Task: estimate the DFT (PBEsol) result for Fe2CoNiB2 in Cm.
Answer: average distance between Fe and its 15 nearest neighbours 2.452 Å and average distance between Co and its 15 nearest neighbours 2.451 Å